## trigonal Ba<sub>3</sub>CaGe<sub>2</sub>O<sub>9</sub> in P-3m1, lattice parameters set to Ba<sub>3</sub>CaSn<sub>2</sub>O<sub>9</sub> values
r2SCAN meta-GGA results
mean nearest-neighbour distance: 2.153 Å
average Ge-site bond length (6 nearest neighbors): 1.999 Å

## 15R-ZnS in R3m, shear strain of +1.5% between the [1-100] and [11-20] directions
r2SCAN meta-GGA results
mean nearest-neighbour distance: 2.332 Å
shortest bond length from Zn to its first coordination sphere: 2.330 Å
longest Zn bond length in the first coordination shell: 2.337 Å

## rhombohedral Sc<sub>4</sub>Ag<sub>4</sub>Te<sub>7</sub>Se in R3m, lattice parameters set to Sc<sub>4</sub>In<sub>4</sub>Te<sub>7</sub>Se values
DFT (PBEsol) results
mean nearest-neighbour distance: 2.774 Å
average Ag-site bond length (6 nearest neighbors): 3.067 Å

## orthorhombic Sr<sub>2</sub>Cr<sub>2</sub>O<sub>5</sub> in Pmmm, lattice parameters set to Sr<sub>2</sub>Ti<sub>2</sub>O<sub>5</sub> values
DFT (PBEsol) results
mean nearest-neighbour distance: 2.083 Å
average distance from the Cr site to the atoms in its nearest-neighbour shell: 1.952 Å

## rhombohedral Nb<sub>4</sub>GaC<sub>2</sub> in R-3m, uniaxially strained by +2% along [11-20], zero transverse strain
r2SCAN meta-GGA results
mean nearest-neighbour distance: 2.277 Å
shortest bond length from Ga to its first coordination sphere: 2.843 Å
longest Ga bond length in the first coordination shell: 3.201 Å

## cubic SrZrF<sub>6</sub> in Fm-3m, lattice parameters set to SrTiF<sub>6</sub> values
r2SCAN meta-GGA results
mean nearest-neighbour distance: 2.025 Å
average Zr-site bond length (6 nearest neighbors): 1.986 Å

## Ba3Ag2Sb4 in C2/m, +4.5% shear strain between [001] and [010]
r2SCAN meta-GGA results
mean nearest-neighbour distance: 3.036 Å
shortest bond length from Ba to its first coordination sphere: 3.576 Å
longest Ba bond length in the first coordination shell: 3.881 Å

## rhombohedral Na<sub>8</sub>SF<sub>6</sub> in R-3, lattice parameters set to Ag<sub>8</sub>SF<sub>6</sub> values
r2SCAN meta-GGA results
mean nearest-neighbour distance: 2.202 Å
average distance from the Na site to the atoms in its nearest-neighbour shell: 2.313 Å

## HfMn2Ni9 in P4/mmm, +1.5% uniaxial strain along [100], other dimensions held
r2SCAN meta-GGA results
mean nearest-neighbour distance: 2.515 Å
shortest bond length from Hf to its first coordination sphere: 2.573 Å
longest Hf bond length in the first coordination shell: 2.635 Å

## triclinic BaAu<sub>2</sub>SiS<sub>3</sub>Se in P1, lattice parameters set to BaAg<sub>2</sub>SiS<sub>3</sub>Se values
r2SCAN meta-GGA results
mean nearest-neighbour distance: 2.363 Å
average Au-site bond length (5 nearest neighbors): 2.723 Å

## Ni10HgAu in C2/m, +6.75% shear strain between [010] and [100]
DFT (PBEsol) results
mean nearest-neighbour distance: 2.435 Å
shortest bond length from Au to its first coordination sphere: 2.467 Å
longest Au bond length in the first coordination shell: 2.639 Å

## cubic CrAu<sub>3</sub> in Pm-3m, UUD spin structure
DFT (PBEsol) results
mean nearest-neighbour distance: 2.858 Å

## tetragonal Ti<sub>2</sub>TaVN<sub>2</sub> in P4mm, ε<sub>biax</sub> = -1.5% in the (100) plane, all other strains zero
r2SCAN meta-GGA results
mean nearest-neighbour distance: 1.992 Å
shortest bond length from Ta to its first coordination sphere: 2.073 Å
longest Ta bond length in the first coordination shell: 2.073 Å

## orthorhombic Fe<sub>2</sub>NiB in Pnma, shear strain of +4.5% between the [001] and [100] directions
DFT (PBEsol) results
mean nearest-neighbour distance: 2.027 Å
shortest bond length from B to its first coordination sphere: 1.980 Å
longest B bond length in the first coordination shell: 2.229 Å

## monoclinic AgZnSbSe<sub>2</sub> in P2<sub>1</sub>/m, lattice parameters set to AgHgSbSe<sub>2</sub> values
DFT (PBEsol) results
mean nearest-neighbour distance: 2.525 Å
average Zn-site bond length (5 nearest neighbors): 2.890 Å

## cubic MnAl in Pm-3m, uniaxially strained by +1.5% along [111], zero transverse strain
DFT (PBEsol) results
mean nearest-neighbour distance: 2.528 Å
shortest bond length from Al to its first coordination sphere: 2.528 Å
longest Al bond length in the first coordination shell: 2.562 Å